DFT results

At the DFT (LDA) level, the point defect Sc_Ca in SrCaGaSi (strontium calcium gallium silicide) (#38) (substituted fraction x = 1/7) (remark: doubtful: it includes the strain energy of another functional's geometry) shows a substitution energy of 0.3 eV.
According to DFT-PBEsol, the point defect Au_Pd in MnCo4Pd intermetallic (#10) (substituted fraction x = 1/6) has a substitution energy of 0.4 eV.
At the PET-OMAD-S (machine-learned potential) level, Cd substituting for In in CsCl-type RhIn (Pm-3m) (1 in 16) shows a substitution energy of 0.3 eV.
According to WC, the point defect Cd_In in Ca2Au3InAl4 intermetallic (#115) (substituted fraction x = 1/4) (remark: doubtful: it includes the strain energy of another functional's geometry) has a substitution energy of 0.1 eV.
According to r2SCAN+SOC, the point defect Na_Ti (15-fold site) in Ti5Si3 (titanium silicide) (#193) (substituted fraction x = 1/20) has a substitution energy of 2.9 eV.
According to DFT-r2SCAN, the point defect Mg_In in rock-salt InN (#225) (substituted fraction x = 1/16) has a substitution energy of -1.0 eV.
According to r2SCAN+SOC, Sr substituting for U in UReB3 (P63/mmc) (1 in 6) (remark: doubtful: it includes the strain energy of another functional's geometry) has a substitution energy of 3.7 eV.
At the DFT-r2SCAN level, Ag substituting for Sr in SrAl4O7 (C2/c) (1 in 4) shows a substitution energy of 8.1 eV.
At the DFT-r2SCAN level, the point defect Ta_V in palmierite-type Sr3V2O8 (substituted fraction x = 1/4) shows a substitution energy of -0.3 eV.
According to DFT-PBEsol, the point defect Hf_Ir in Ca5Ir3O12 (calcium iridium oxide) (#189) (substituted fraction x = 1/6) (remark: doubtful: two programs disagree under PBEsol) has a substitution energy of -7.4 eV.
At the DFT-HSE06 level, As substituting for Co in L12 TaCo3 (Pm-3m) (1 in 24) shows a substitution energy of -0.5 eV.
According to BEEF-vdW, the point defect C_As (site 6 of 6) in ordered GaP0.25As0.75 (#8) (substituted fraction x = 1/12) (remark: doubtful: it includes the strain energy of another functional's geometry) has a substitution energy of 2.6 eV.
According to PET-OMat-S (machine-learned potential), the point defect Ni_Si in Sc5Si3 (scandium silicide) (#193) (substituted fraction x = 1/12) has a substitution energy of 1.5 eV.
According to DFT-PBEsol, the point defect Bi_Te (next to 3 Cd and 1 Mg) in ordered Mg0.25Cd0.75S0.75Te0.25 (#8) (substituted fraction x = 1/4) has a substitution energy of 1.8 eV.
According to DFT-r2SCAN, P substituting for Te (site 1 of 2) in Sc4AsTe3 (I4/mmm) (1 in 12) has a substitution energy of -0.7 eV.
At the DFT-PBEsol level, the point defect Cd_Sc in pyrochlore-type Sc2Si2O7 (substituted fraction x = 1/8) shows a substitution energy of 8.1 eV.